First-principles data

According to PBEsol, BAl₂AsSb₂ [I-4m2, #119] (remark: without LO-TO splitting) has a highest zone-center phonon of 520 cm⁻¹.

At the PBEsol level, ordered AlP₀.₅Sb₀.₅ [P-4m2, #115] (at a pressure of 1 GPa) (remark: without LO-TO splitting) shows a highest zone-center phonon of 392 cm⁻¹.